Calculations on C_O-Ge_Al in alpha-aluminium oxide (R3̄c) (charge +1, spin 1, about C1 symmetry) with HSE06 yield a sum of Al atomic spin populations of 0.16 electrons, a sum of C atomic spin populations of 1.44 electrons, a sum of Ge atomic spin populations of 0.01 electrons and a sum of O atomic spin populations of 0.39 electrons.